reaction in water of the HF$_{2}$⁻ anion with the silicon nitride model compound Si(NH$_{2}$)$_{2}$(OH)-NHSiH$_{3}$ to break the Si–N bond, extra explicit waters: 2, etchant: 1 M, mechanism: associative | ωB97M-V/SMD//B3LYP-D4 (remark: this method missed its lab check; the change with temperature is unreliable; probably overstates the barrier, as another protonated group would leave first; ωB97M-V's Si-N barriers are far below those from measured etch rates) | Gibbs energy barrier at 80 °C (largest rise from the reactants or any minimum reached first) 70.9 kJ/mol | log10 of the Eyring rate per bond in s⁻¹ (80 °C, 1 mol/L of etchant) 2.4
Si$_{4}$O$_{5}$N$_{2}$ on (001) silicon, O atom (bonded to 2 Si at 1.68 Å with an angle of 145°; 3.7 Å from the defect's centre; 2.7 Å into the amorphous Si4O5N2 from the other interface) at interstitial H (charge +1; 4.9 Å into the amorphous Si4O5N2 from the interface) in a stack | r²SCAN ΔSCF on HSE06 geometries (remark: atoms' shifts narrowly missed their lab check; one small model of the interface) | core-level O 1s binding-energy shift (relative to the same atom without the defect) 0.46 eV
amorphous indium gallium zinc oxide with an atomic ratio of In:Ga:Zn = 10:1:1, In atom (bonded to 5 O; 2.89 Å from the defect) (the lower in shift of 2 such) at interstitial H (charge -1; as H on metal; nearest metals In at 1.8 Å, Ga at 2.3 Å, In at 2.9 Å, In at 2.9 Å and In at 3.7 Å) | r2SCAN (remark: not checked against measurements; a learned potential made the glass; usually not the lowest form at this charge; without the cell's charged background, about 0.2 eV higher per unit of positive charge; with the core hole its sign may differ) | initial-state In 1s binding-energy shift (relative to its element's mean in the defect-free film) 0.13 eV | initial-state In 1s binding-energy shift (relative to the same atom without the defect) -0.22 eV
decomposition of Ni(CO)$_{4}$* to Ni(CO)$_{3}$* + CO* on CH$_{3}$-covered Al/Ni-terminated NiAl(110) at 5.3 CH$_{3}$/nm², surface cell area 0.94 nm² | harmonic transition-state theory on RPBE//rev-vdW-DF2 (remark: any barrier to entering the layer is left out; may be too fast, as any rise to the separated fragments isn't counted) | log10 of the reaction probability per collision from the gas (300 °C, if the layer doesn't block it) -10.9
interstitial B atom beneath the W(110) surface, B in its lowest-energy position at depths up to 2.15 Å, 1.8 atoms nm⁻² | rev-vdW-DF2 (remark: this method missed its lab check on pure metals) | absorption energy (B taken from gaseous BH3 minus 3/2 H2, negative if exothermic) 0.02 eV | energy relative to B on the surface 1.21 eV
gas-phase protolysis WH2Cp2 + HN(CH3)2 → WH(N(CH3)2)Cp2 + H2 | transition-state theory with Eckart tunneling on ωB97M-V//ωB97X-D3(BJ) (remark: this method missed its lab check on rates) | log10 of the rate constant in cm³ molecule⁻¹ s⁻¹ (100 °C, high-pressure limit) -52.6 | log10 of the rate constant in cm³ molecule⁻¹ s⁻¹ (200 °C, high-pressure limit) -44.6 | log10 of the rate constant in cm³ molecule⁻¹ s⁻¹ (300 °C, high-pressure limit) -39.4 | log10 of the rate constant in cm³ molecule⁻¹ s⁻¹ (400 °C, high-pressure limit) -35.7
CoSi2 [Fm-3m], Fe migration by the vacancy mechanism, on Co's site, paired with a vacancy of Co | RPBE on r²SCAN geometries (remark: not checked against measurements) | solute-vacancy binding energy (positive if they attract) 0.07 eV
the first transition state in the aqueous cleavage of the Hf-O bond of Hf(OH)3-OHf(OH)3 (a cluster model of HfO2) by F⁻, 4 further explicit waters, etchant at 1 mol/L, a path on which the metal first binds the new group; at this point: Hf-F forms | B3LYP-D4/C-PCM | Hf-O distance (bond to the leaving group) 2.155 Å | magnitude of the imaginary frequency 105 cm-1 | Hf-F distance (forming bond) 2.806 Å | angle between the forming bond and the bond to the leaving group 75 degrees
the reaction Al(CH3)3* → Al(CH3)2* + CH3* on Al-terminated θ-CuAl2(001) precovered with 6.8 I per nm², 1.46 nm² cell | harmonic transition-state theory on rev-vdW-DF2 (remark: this method missed its lab check on clean surfaces' barriers; the surface itself rearranges; the layer rearranges into a higher form than its reference, and a lower one may exist; only an estimate, as no saddle converged) | log10 of the forward rate constant in s⁻¹ (200 °C) 2.2 | log10 of the forward rate constant in s⁻¹ (300 °C) 3.6 | log10 of the forward rate constant in s⁻¹ (400 °C) 4.7 | log10 of the backward rate constant in s⁻¹ (300 °C, per site at unit coverages) 6.0
bare monoclinic HfO2(-111), one impact of a neutral 50 eV Kr atom, incident along the normal, on a line that passes 0.80 Å from O 1.2 Å below the top and 1.59 Å from Hf 1.2 Å below the top, slab at 0 K | r2SCAN (remark: not checked against measurements; one trajectory, not a mean) | lasting energy change (of the relaxed slab and whatever left it, at rest, over the untouched slab and the free projectile) 6.09 eV
the first intermediate in the aqueous cleavage of the B-O bond of BF2-OSi(OH)3 (a cluster model of borosilicate glass) by OH⁻ with N(CH3)4⁺, 3 further explicit waters, etchant at 1 mol/L, its parts already together, associative path; at this point: adduct | B3LYP-D4/C-PCM | B-O distance (bond to the leaving group) 1.435 Å
amorphous oxide of In and Ga in the atomic ratio 1:2, O atom (bonded to 2 In and 1 Ga at 1.78 to 2.12 Å), no defects, quench #8 | LAK on r²SCAN geometries (remark: such values missed their lab check; a learned potential made the glass) | quadrupole coupling C_Q of ¹⁷O 5.14 MHz
α-cristobalite SiO$_{2}$(101) with a single-silanol density of 4.9 nm⁻², band of the O-H stretch of weakly hydrogen-bonded OH bonded to Si (the lower in wavenumber of 2 such; 2 modes per cell) at the reacting site before the step O-H* + SiMe3(OEt) → O-SiMe2(OEt)* + CH4, cell area 1.6 nm² | r²SCAN+rVV10 (remark: such values missed their lab check in r2SCAN+rVV10; rough for a hydrogen-bonded group) | anharmonic wavenumber (Morse estimate) 3499 cm-1
In2O3 (Ia-3) with Ta on 1.56% of the In sites (4.8×10²⁰ cm⁻³), periodic array of neutral dopants, site beside 6 O, at the undoped r2SCAN lattice, site symmetry 2, no spin-orbit coupling | LAK on r²SCAN geometries (remark: the same calculation in HSE06 missed its lab check; another form is close in energy, and other methods may prefer it) | rise of the absorption edge (undoped host with as many electrons in rigid bands) 1.184 eV | optical effective mass (undoped host with as many electrons in rigid bands) 0.392 m_e | unscreened plasma energy (undoped host with as many electrons in rigid bands) 1.83 eV
Si$_{40}$O$_{70}$ model of amorphous SiOₓ with x = 1.75, reaction Si-Si + HCl → Si-Cl + H-Si of one molecule with one Si-Si bond, at one 2.34 Å bond picked as typical, with the attacked Si bonded to 3 O and 1 Si, and the leaving Si to 3 O and 1 Si at angles of 102°, 115° and 120° to the bond, before the molecule comes | r²SCAN+rVV10 (remark: the glass is a bond-switching model) | Bader charge of the attacked Si 2.53 e | Bader charge of the leaving Si 2.37 e
H interstitial in amorphous In-Hf-Zn-O (In:Hf:Zn = 3:1:2), sample average, E$_{F}$ set to the CBM, μ = ½E(H$_{2}$) | HSE06 (relaxed in HSE06) (remark: a learned potential made the glass; not checked against measurements) | formation energy at the most stable site (charge +1) -0.84 eV | formation energy at the most stable site (charge -1, counting only the hydride at -1) 0.35 eV